First-principles data

crystal & space group & case & method & electron affinity [eV] \\
\hline
RhSbS₃ & - & Ir atom occupying a Rh lattice site in a sheet, 1-in-8 replacement & r²SCAN & 4.8 \\
rhombohedral ordered Cs₀.₂₅Rb₀.₇₅Au(112̄0) slab & R3̄m & 11.5 Å thin film & optPBE-vdW & 2.8 \\
monoclinic HgCu₂SiS₃Se(010) slab & Cm & 3.9 Å thin film & GGA-PBEsol & 4.7 \\
Li2O & Fm-3m & (110) surface, 4.9 Å film & GGA-PBEsol & 1.7 \\
chalcopyrite CuBSe2 & I-42d & (110) surface, 9.3 Å film & r²SCAN+D3(BJ)-ATM & 3.9 \\
monoclinic RbCsSb₂S₄(100) slab & C2 & 11.8 Å thin film & optPBE-vdW & 3.1 \\
orthorhombic VAgK₂S₄(010) slab & Fddd & 9.6 Å thin film & HSE & 3.8 \\
orthorhombic SnHfGe₂O₈(100) slab & Cmmm & 9.7 Å thin film & HSE & 6.4 \\